First-principles data

| Crystal | Space group | System | Functional | Remark | Surface formation energy [J m-2] |
|---|---|---|---|---|---|
| LaPtTaO6 | P312 | (11-22) surface | r2SCAN meta-GGA | - | 1.17 |
| silver platinum oxide (Ag2PtO3) | Cm | (001) surface | r2SCAN meta-GGA | may be polar | 1.05 |
| yttrium magnesium hafnium nitride (YMgHf2N4) | Imma | (001) surface | r2SCAN meta-GGA | - | 1.40 |
| LiVCl6 | R-3 | (10-14) surface | r2SCAN+rVV10 | may be polar | 0.24 |
| cesium tin sulfide (Cs2Sn2S3) | I213 | (310) surface | r2SCAN meta-GGA | perhaps lowered by a distortion | 0.23 |
| Na4Pb2Sb2IBr (10-14) | R3m | - | r2SCAN+rVV10 | - | 0.43 |
| ZnCN2 (110) | P42/mmc | - | r2SCAN+rVV10 | - | 0.60 |
| MoB2Te4 (10-15) | P-6m2 | - | r2SCAN+rVV10 | may be polar | 0.75 |
| Na3Li3ZnO4 | P63mc | (21-30) surface | r2SCAN meta-GGA | - | 0.58 |
| LiGa6Si | R-3m | (11-20) surface | r2SCAN meta-GGA | - | 0.86 |
| cesium rubidium zirconium telluride (CsRbZrTe3) | Pbcm | (100) surface | r2SCAN meta-GGA | - | 0.17 |
| Mg2Cd8Sb3As17 | C2 | (11-1) surface | r2SCAN+rVV10 | perhaps lowered by a distortion | 0.70 |
| AlSbO4 (100) | I41md | - | r2SCAN meta-GGA | - | 1.39 |
| WOF6 (100) | Cm | - | r2SCAN+U+rVV10 | - | 0.12 |
| NbSbF10 | P-1 | (011) surface | r2SCAN+rVV10 | - | 0.15 |
| beta-PrIr2Si2 (101) | - | - | r2SCAN meta-GGA | - | 1.77 |
| K2PrSbS4 (01-1) | P-1 | - | r2SCAN+rVV10 | - | 0.41 |
| Zn2SiS2 | Pmn21 | (120) surface | r2SCAN meta-GGA | perhaps lowered by a distortion | 0.94 |
| NaPb2LaSnSe5 | P1 | (120) surface | r2SCAN meta-GGA | - | 0.28 |
| cadmium arsenide (CdAs2) | Pna21 | (110) surface | r2SCAN meta-GGA | - | 0.45 |
| lutetium copper zinc arsenide (LuCuZnAs2) | Pnma | (010) surface | r2SCAN meta-GGA | - | 0.70 |
| tin selenide (SnSe) | Cmc21 | (010) surface | r2SCAN meta-GGA | - | 0.12 |
| Zn2GeSiN4 (102) | I-4 | - | r2SCAN meta-GGA | - | 2.23 |
| BeGeN2 | P-4m2 | (101) surface | r2SCAN meta-GGA | may be polar | 3.17 |